Computed values

According to r2SCAN shifted to the HSE06 gap, K2ThTeO6 [No. 225] has a refractive index at long wavelengths of 1.84, an electronic permittivity of 3.37, a refractive index at 589 nm of 1.86, a Abbe number of 47, an onset of direct absorption at 1 per μm of 5.77 eV and a calculated onset above band gap of 0.71 eV.

At the r2SCAN+U shifted to the HSE06 gap level, AgHgNiF6 [No. 15] shows a refractive index at long wavelengths of 1.83, an electronic permittivity of 3.34, a refractive index at 589 nm of 2.02, a birefringence at long wavelengths of 0.168, a birefringence at 589 nm of 0.313 and an onset of direct absorption at 1 per μm of 2.34 eV.

According to r2SCAN+rVV10 shifted to the HSE06 gap, C12H21BrO3 [P-1] has a refractive index at long wavelengths of 1.62, an electronic permittivity of 2.63, a refractive index at 589 nm of 1.64, a birefringence at long wavelengths of 0.084, a birefringence at 589 nm of 0.090 and a Abbe number of 59.

At the r2SCAN shifted to the HSE06 gap level, Cu2HgGeTeS3 [Cm] shows a refractive index at long wavelengths of 3.17, an electronic permittivity of 10.1, a refractive index at 589 nm of 3.40, a birefringence at long wavelengths of 0.154, a birefringence at 589 nm of 0.479 and an onset of direct absorption at 1 per μm of 0.88 eV.